Simulation summary

Compound  Space group  System  Method  Remark  Result
Heusler LiNi2Ge  Fm-3m  neutral Ge vacancy, 32-atom cell, from the pure elements  HSE06  doubtful: it includes the strain energy of another functional's geometry  defect formation energy 3.33 eV
Nb2Au  P4/nmm  (100) facet, 5.0 Å thick  HSE06  doubtful: it includes the strain energy of another functional's geometry  surface energy 2.12 J/m²
Mg6IrPd2  P-3m1  (10-10) facet, 7.9 Å thick  HSE06  -  computed band gap 0.00 eV
ScAuZnAl  F-43m  (110) surface, 6.8 Å film  r²SCAN  -  surface energy 1.16 J/m²
Co3Sn4  R-3m  (10-11) surface, 10.3 Å film  HSE06  -  density of states within about 0.2 eV of the Fermi level 0.482 states/eV per atom
Sr3Pd8Au  C2/m  neutral Au_i, 36 atoms per supercell  HSE06  doubtful: a label or description may not fit the structure that was computed  density of states within about 0.4 eV of the Fermi level 0.312 states/eV per atom
NbPdSi  Pnma  Pb_Nb, dopant: Pb, 12.5%  r²SCAN  -  density of states within about 0.4 eV of the Fermi level 0.563 states/eV per atom
monoclinic Ba2BiSbO6  -  (010) facet, 6.0 Å thick  HISS  -  ionization potential 6.66 eV
KV2Cl6  P-31m  -  SevenNet-0 (machine-learned potential)  -  volume 27.7 Å³ per atom
L10 NiPt  -  Nb_Ni, sublattice concentration 1/16  PBEsol  -  lattice constant a 2.688 Å; lattice constant c 3.607 Å; mean distance from the doped site to its 12 nearest neighbours 2.665 Å; change in volume per atom 1.485 %
K2SrCdBi2  P-4m2  -  r²SCAN  -  volume 38.7 Å³ per atom
ordered AlP0.6As0.4  -  (010)-oriented slab, film thickness ~8 Å, {110}-oriented with respect to the parent cubic axes, N in place of the outermost As  r²SCAN  -  ionization potential 5.37 eV